Calculated properties

Within AM05, SnCdS2 (P3m1, trigonal) (on the lattice of SnHgS2) (remark: doubtful) is found to have a mean Fermi velocity ⟨v_F⟩ of 3.514 10⁵ m/s.
Within HSEsol, BaPd2Ge (R-3m, rhombohedral) (remark: doubtful) is found to have a mean Fermi velocity ⟨v_F⟩ of 6.498 10⁵ m/s.
WMoRh2 (Cmmm) was studied in MS2 (remark: doubtful), where its mean Fermi velocity ⟨v_F⟩ equals 6.328 10⁵ m/s.
Within HSE06, MgSn (Pm-3m) (remark: doubtful) is found to have a mean Fermi velocity ⟨v_F⟩ of 15.76 10⁵ m/s.
zirconium monosulfide (ZrS) (P4/nmm, tetragonal) (-0.8% biaxial strain in the (110) plane) was studied in HSE12s (remark: doubtful), where its mean Fermi velocity ⟨v_F⟩ equals 5.078 10⁵ m/s.
Within HSE06, HfTi2Ga (P4/mmm, tetragonal) (remark: doubtful) is found to have a mean Fermi velocity ⟨v_F⟩ of 4.211 10⁵ m/s.
Within WC, TiRuNiAl (F-43m, cubic) is found to have a mean Fermi velocity ⟨v_F⟩ of 3.268 10⁵ m/s.
Within PBEsol, PdAg2 (P-3m1) (remark: doubtful) is found to have a mean Fermi velocity ⟨v_F⟩ of 7.875 10⁵ m/s.
CaLaZnCu (P3m1) was studied in optPBE-vdW (remark: doubtful), where its mean Fermi velocity ⟨v_F⟩ equals 2.234 10⁵ m/s.
AuPd (I41/amd, tetragonal) was studied in LAK (remark: doubtful), where its mean Fermi velocity ⟨v_F⟩ equals 4.210 10⁵ m/s.
Within LDA (VWN), SrAg2In (F-43m) (remark: doubtful) is found to have a mean Fermi velocity ⟨v_F⟩ of 6.066 10⁵ m/s.
Hf2PdIr (Fm-3m) was studied in LDA (remark: doubtful), where its mean Fermi velocity ⟨v_F⟩ equals 4.944 10⁵ m/s.